Simulation summary

Within B2GP-PLYP-D3(BJ)//ωB97X-D3(BJ), the gas-phase dissociation Ru(C6H6)(cod) → Ru(cod) + C6H6 (cod: 1,5-cyclooctadiene) (remark: not checked against measurements) is found to have a BDE at 0 K of 2.84 eV. Within PBE0-D3(BJ)//ωB97X-D3(BJ), electron-impact dissociative attachment of SiF₂(NiPr₂) gas forming SiF(NiPr₂) and F⁻ (remark: not checked against measurements) is found to have a 0 K thermochemical limit for the reaction of 1.29 eV.